MgCd2P2 in P-3m1; r2SCAN+rVV10 (remark: without LO-TO splitting); highest phonon wavenumber at q = 0 (without LO–TO splitting): 254 cm^-1
antimony pentachloride in P6_3/mmc; r2SCAN+D4 (remark: without LO-TO splitting); highest phonon wavenumber at q = 0 (without LO–TO splitting): 383 cm^-1
Lu2(BO3)F3 in R32; DFT-HSE06 (remark: without LO-TO splitting); highest phonon wavenumber at q = 0 (without LO–TO splitting): 1244 cm^-1
anti-Ruddlesden-Popper Sr4Sb2O; DFT-r2SCAN (remark: without LO-TO splitting); highest phonon wavenumber at q = 0 (without LO–TO splitting): 298 cm^-1